clean Ta(110) surface, C atom (bonded to 3 H and Si; one of 3 alike) of intact adsorbed SiMe3Cl, surface coverage 0.81 nm⁻² by r2SCAN ΔSCF on r2SCAN+rVV10 geometries (remark: its lab check passed, but had no case like this; at best metastable, as a reacted form is lower; the hole is probably overscreened in this small cell; a charge-transfer final state, so the main line may lie higher) => core-level C 1s binding energy (from the Fermi level, calibrated to one measured line) 285.09 eV
hydroxylated α-Al2O3(0001) (15.3 bridging OH/nm²), C atom (in a molecule with no bond to the surface; bonded to H, 2 C and Ru; C-C 1.43 to 1.52 Å, C-Ru 2.16 Å; one of 4 alike) of intact adsorbed (benzene)(1,3-cyclohexadiene)ruthenium, surface coverage 0.73 nm⁻² by r2SCAN ΔSCF on r2SCAN+rVV10 geometries (remark: its lab check passed, but had no case like this) => core-level C 1s binding energy (from the vacuum level of the adsorbate-free surface, calibrated to one measured line) 288.30 eV
fluorinated m-HfO2(-111) at a coverage of 18.3 F atoms nm⁻², C atom (bonded to H and 2 C; one of 4 alike) of intact adsorbed benzotriazole, surface coverage 0.76 nm⁻² by r2SCAN ΔSCF on r2SCAN+rVV10 geometries (remark: its lab check passed, but had no case like this; the surface is metastable, as it has a lower form; a bond of the surface opens) => core-level C 1s binding energy (from the vacuum level of the adsorbate-free surface, calibrated to one measured line) 291.69 eV
Si(100)-(2×1) slab with one OH at the same end of every dimer in a row and one H at the opposite end, C atom (in a molecule with no bond to the surface; bonded to H and 2 C; one of 4 alike) of intact adsorbed benzotriazole, surface coverage 0.85 nm⁻² by HSE06 ΔSCF on r2SCAN+rVV10 geometries (remark: its lab check passed, but had no case like this; the surface is metastable, as it has a lower form) => core-level C 1s binding energy (from the vacuum level of the adsorbate-free surface, calibrated to one measured line) 290.05 eV
bare (0001)-oriented β-Si3N4 surface, C atom (bonded to 3 H and N; C-N 1.48 Å; one of 4 alike) of intact adsorbed ZrCp(NMe2)3, surface coverage 0.67 nm⁻² by HSE06 ΔSCF on r2SCAN+rVV10 geometries (remark: its lab check passed, but had no case like this; the surface is metastable, as it has a lower form; partly dissociated, with a bond stretched by over 18%) => core-level C 1s binding energy (from the vacuum level of the adsorbate-free surface, calibrated to one measured line) 290.70 eV
bare Ge(100), with buckled dimers (p(2×2)), C atom (bonded to 3 C and Ru) of intact adsorbed Ru(EtCp)2, coverage 0.78 per nm² by r2SCAN ΔSCF on r2SCAN+rVV10 geometries (remark: its lab check passed, but had no case like this; partly dissociated, with a bond stretched by over 18%; less sure, as electrons probably drifted into a level that the hole pulls down) => core-level C 1s binding energy (from the vacuum level of the adsorbate-free surface, calibrated to one measured line) 290.04 eV
clean (110) surface of GaAs, C atom (in C4H10Ga; bonded to 2 H, C and Ga; one of 2 alike) of reacted GaEt3 (split into C4H10Ga (on As) and C2H5 (on Ga)), surface coverage 0.74 nm⁻² by PBEsol ΔSCF on r2SCAN+rVV10 geometries (remark: its lab check passed, but had no case like this; other products may be lower) => core-level C 1s binding energy (from the vacuum level of the adsorbate-free surface, calibrated to one measured line) 288.90 eV
bare Ti(0001), C atom (in C5HF4O2; bonded to 2 C and O) of reacted hexafluoroacetylacetone (enol) (split into C5HF4O2 (on Ti), 2 × F (on Ti) and H (on Ti)), coverage 0.84 per nm² by r2SCAN ΔSCF on r2SCAN+rVV10 geometries (remark: its lab check passed, but had no case like this; other products may be lower) => core-level C 1s binding energy (from the Fermi level, calibrated to one measured line) 286.55 eV
hydroxylated monoclinic ZrO2(-111), with 4.5 bridging OH per nm², C atom (bonded to 2 H, C and Si) of intact adsorbed Si(nPr)Cl3, coverage 0.75 per nm² by r2SCAN ΔSCF on r2SCAN+rVV10 geometries (remark: its lab check passed, but had no case like this; partly dissociated, with a bond stretched by over 18%; at best metastable, as a reacted form is lower; a bond of the surface opens) => core-level C 1s binding energy (from the vacuum level of the adsorbate-free surface, calibrated to one measured line) 288.26 eV
Ru(0001), with a quarter layer of O in hcp hollows (2×2), C atom (in C2H5Zn; bonded to 3 H and C) of reacted ZnEt2 (split into C2H5Zn (on Ru) and C2H5 (on Ru)), coverage 0.57 per nm² by r2SCAN ΔSCF on r2SCAN+rVV10 geometries (remark: its lab check passed, but had no case like this; other products may be lower) => core-level C 1s binding energy (from the Fermi level, calibrated to one measured line) 284.00 eV
bare NiSi(010), in the setting Pnma, whose b is the shortest axis, C atom (in C6H7; bonded to H and 2 C, and to Ni of the surface; one of 3 alike) of reacted Pt(MeCp)Me3 (split into C2H6Pt (on Ni and Si), C6H7 (on Ni and Si) and CH3 (on Si)), coverage 0.89 per nm² by PBEsol ΔSCF on r2SCAN+rVV10 geometries (remark: its lab check passed, but had no case like this; the thin slab distorts; the surface is metastable, as it has a lower form; other products may be lower) => core-level C 1s binding energy (from the Fermi level, calibrated to one measured line) 284.39 eV
bare diamond(100), with symmetric dimers (2×1), C atom (in C5H7O2; bonded to H and 2 C, and to C of the surface) of reacted acetylacetone (enol) (split into C5H7O2 (on C) and H (on C)), surface coverage 0.99 nm⁻² by PBEsol ΔSCF on r2SCAN+rVV10 geometries (remark: other products may be lower) => core-level C 1s binding energy (from the vacuum level of the adsorbate-free surface, calibrated to one measured line) 290.50 eV, core-level C 1s binding-energy shift (relative to the substrate's own line) -0.56 eV
clean W(110) surface, C atom (bonded to H and 2 C, and to 3 W of the surface) of intact adsorbed Mo(C6H6)2, surface coverage 0.88 nm⁻² by PBEsol ΔSCF on r2SCAN+rVV10 geometries (remark: its lab check passed, but had no case like this; partly dissociated, with a bond stretched by over 18%) => core-level C 1s binding energy (from the Fermi level, calibrated to one measured line) 285.04 eV
clean (100) surface of TiN, C atom (bonded to 3 H and N; one of 2 alike) of intact adsorbed SiH3(NMe2), surface coverage 0.86 nm⁻² by RPBE ΔSCF on r2SCAN+rVV10 geometries (remark: its lab check passed, but had no case like this; the hole is probably overscreened in this small cell) => core-level C 1s binding energy (from the Fermi level, calibrated to one measured line) 286.61 eV
hydroxylated (111) surface of bixbyite-type In2O3 with a bridging OH coverage of 3.4 nm⁻², C atom (in C12H33HfN4; bonded to 2 H, N and C; C-N 1.49 Å, C-C 1.52 Å; one of 2 alike) of reacted Hf(NEtMe)4 (turned into C12H33HfN4 (with H from the slab, on O)), surface coverage 0.56 nm⁻² by PBEsol ΔSCF on r2SCAN+rVV10 geometries (remark: its lab check passed, but had no case like this; other products may be lower) => core-level C 1s binding energy (from the vacuum level of the adsorbate-free surface, calibrated to one measured line) 290.36 eV
hydroxylated α-cristobalite SiO2(101) (single silanols, 4.9 OH/nm²), C atom (in a molecule with no bond to the surface; bonded to H, 2 C and Hf; one of 10 alike) of intact adsorbed HfCp2Cl2, surface coverage 0.61 nm⁻² by HSE06 ΔSCF on r2SCAN+rVV10 geometries (remark: its lab check passed, but had no case like this) => core-level C 1s binding energy (from the vacuum level of the adsorbate-free surface, calibrated to one measured line) 290.58 eV
bare InP(110), C atom (bonded to 3 F and C; one of 2 alike) of intact adsorbed hexafluoroacetylacetone (enol), coverage 0.68 per nm² by r2SCAN ΔSCF on r2SCAN+rVV10 geometries (remark: its lab check passed, but had no case like this; less sure, as electrons probably drifted into a level that the hole pulls down) => core-level C 1s binding energy (from the vacuum level of the adsorbate-free surface, calibrated to one measured line) 296.66 eV
bare Rh(111), C atom (bonded to 3 H and Pt, and to Rh of the surface) of intact adsorbed Pt(MeCp)Me3, coverage 1.01 per nm² by r2SCAN ΔSCF on r2SCAN+rVV10 geometries (remark: its lab check passed, but had no case like this; partly dissociated, with a bond stretched by over 18%) => core-level C 1s binding energy (from the Fermi level, calibrated to one measured line) 283.33 eV
bare Re(0001), C atom (in C2H6N; bonded to 3 H and N; one of 2 alike) of the adsorbed product of the step SiMe3(NMe2) → SiMe3* + NMe2*, coverage 0.95 per nm² by RPBE ΔSCF on r2SCAN+rVV10 geometries (remark: its lab check passed, but had no case like this; the product may have lower forms) => core-level C 1s binding energy (from the Fermi level, calibrated to one measured line) 285.25 eV
clean Cu(111) surface, C atom (bonded to 3 H and N; one of 6 alike) of intact adsorbed Sb(NMe2)3, surface coverage 1.14 nm⁻² by PBEsol ΔSCF on r2SCAN+rVV10 geometries (remark: its lab check passed, but had no case like this) => core-level C 1s binding energy (from the Fermi level, calibrated to one measured line) 284.91 eV
clean Ir(111) surface, C atom (bonded to O and 2 C; one of 3 alike) of intact adsorbed Ir(acac)3, surface coverage 0.63 nm⁻² by PBEsol ΔSCF on r2SCAN+rVV10 geometries (remark: its lab check passed, but had no case like this; a charge-transfer final state, so the main line may lie higher) => core-level C 1s binding energy (from the Fermi level, calibrated to one measured line) 286.10 eV
hydroxylated anatase TiO2(001), with 4.7 terminal OH per nm², C atom (in C6H16N2Ti; bonded to 3 H and N; 2.2 Å above the adsorbate-free surface's top heavy atom) of the adsorbed product of the step O-H* + O-Ti(NEtMe)3* → (O)2Ti(NEtMe)2* + HNEtMe (earlier: Ti(NEtMe)4 binds at O-H and loses NEtMe as HNEtMe), coverage 0.78 per nm² by PBEsol ΔSCF on r2SCAN+rVV10 geometries (remark: its lab check passed, but had no case like this; the real surface's full reconstruction is left out; the product may have lower forms) => core-level C 1s binding energy (from the vacuum level of the adsorbate-free surface, calibrated to one measured line) 290.49 eV
bare Si0.5Ge0.5(100) slab with surface dimers buckled in a p(2 × 2) pattern, C atom (in C2H5; bonded to 3 H and C) of reacted GaEt3 (split into C4H10Ga (on Ge) and C2H5 (on Si)), surface coverage 0.82 nm⁻² by r2SCAN ΔSCF on r2SCAN+rVV10 geometries (remark: its lab check passed, but had no case like this; one random arrangement of the alloy; other products may be lower) => core-level C 1s binding energy (from the vacuum level of the adsorbate-free surface, calibrated to one measured line) 289.40 eV
fluorinated bixbyite Y2O3(111) slab with 3.1 bridge-site F atoms per nm² of surface, C atom (in C3H9Si; bonded to 3 H and Si; C-Si 1.87 Å; one of 2 alike) of reacted SiMe3Cl (split into C3H9Si (on O) and Cl (on Y)), surface coverage 0.52 nm⁻² by HSE06 ΔSCF on r2SCAN+rVV10 geometries (remark: its lab check passed, but had no case like this; other products may be lower) => core-level C 1s binding energy (from the vacuum level of the adsorbate-free surface, calibrated to one measured line) 289.44 eV
wurtzite (B4) ZnO with a bare (10-10) surface, C atom (in CH3; bonded to 3 H, and to Zn of the surface) of the adsorbed product of the step GaMe3 → GaMe2* + Me*, surface coverage 0.75 nm⁻² by PBEsol ΔSCF on r2SCAN+rVV10 geometries (remark: its lab check passed, but had no case like this; the product may have lower forms) => core-level C 1s binding energy (from the vacuum level of the adsorbate-free surface, calibrated to one measured line) 287.89 eV
clean Pd(111) surface, C atom (bonded to 2 H, O and C) of intact adsorbed EtOH, surface coverage 0.95 nm⁻² by PBEsol ΔSCF on r2SCAN+rVV10 geometries => core-level C 1s binding energy (from the Fermi level, calibrated to one measured line) 285.75 eV
clean (111) surface of Cu2O, C atom (bonded to H and 2 O) of intact adsorbed HCOOH, surface coverage 0.81 nm⁻² by HSE06 ΔSCF on r2SCAN+rVV10 geometries (remark: its lab check passed, but had no case like this; another termination may be more stable; the surface is metastable, as it has a lower form; partly dissociated, with a bond stretched by over 18%; includes a rearrangement of the slab; less sure, as electrons probably drifted into a level that the hole pulls down) => core-level C 1s binding energy (from the vacuum level of the adsorbate-free surface, calibrated to one measured line) 293.70 eV
AlN(0001) with H2O adsorbed on a quarter of the first-layer Al atoms and OH on all the others, C atom (in C2H8N, which has no bond to the surface; bonded to 3 H and N; one of 2 alike) of reacted HNMe2 (turned into C2H8N (with H from the slab, with no bond to the surface)), surface coverage 1.00 nm⁻² by HSE06 ΔSCF on r2SCAN+rVV10 geometries (remark: its lab check passed, but had no case like this; the slab has an unscreened polarization field; the surface is metastable, as it has a lower form; the slab's own field lowers the top's lines by roughly 0.55 eV against the substrate's; other products may be lower) => core-level C 1s binding energy (from the vacuum level of the adsorbate-free surface, calibrated to one measured line) 291.79 eV
0.5 ML O(3-fold hollow)/Mo(110)-(2×1), C atom (in C9H21O3Ti; bonded to 3 H and C; one of 6 alike) of reacted Ti(OiPr)4 (split into C9H21O3Ti (on Mo and O) and C3H7O (on Mo)), surface coverage 0.55 nm⁻² by PBEsol ΔSCF on r2SCAN+rVV10 geometries (remark: its lab check passed, but had no case like this; other products may be lower) => core-level C 1s binding energy (from the Fermi level, calibrated to one measured line) 284.63 eV
clean Pt(111) surface, C atom (in C2H5Al; bonded to 2 H, C and Al) of reacted AlEt3 (split into C2H5Al (on Pt) and 2 × C2H5 (on Pt)), surface coverage 0.94 nm⁻² by RPBE ΔSCF on r2SCAN+rVV10 geometries (remark: its lab check passed, but had no case like this; other products may be lower) => core-level C 1s binding energy (from the Fermi level, calibrated to one measured line) 283.43 eV
amorphous Ta2O5 with 4.7 OH groups/nm², C atom (in C6H17HfN2O; bonded to 3 H and C; one of 2 alike) of the adsorbed product of the step O-Hf(NEtMe)3* + H2O → O-Hf(NEtMe)2(OH)* + HNEtMe (earlier: Hf(NEtMe)4 binds at O-H and loses NEtMe as HNEtMe), surface coverage 0.79 nm⁻² by PBEsol ΔSCF on r2SCAN+rVV10 geometries (remark: its lab check passed, but had no case like this; one small patch, and a learned potential made the glass; the surface is metastable, as it has a lower form; the product may have lower forms) => core-level C 1s binding energy (from the vacuum level of the adsorbate-free surface, calibrated to one measured line) 289.34 eV
bare Al(111), C atom (in C4H10AlO; bonded to H, O and 2 C) of the adsorbed product of the step AlMe2(OiPr) → AlMe(OiPr)* + Me*, coverage 0.91 per nm² by PBEsol ΔSCF on r2SCAN+rVV10 geometries (remark: its lab check passed, but had no case like this; the product may have lower forms) => core-level C 1s binding energy (from the Fermi level, calibrated to one measured line) 286.86 eV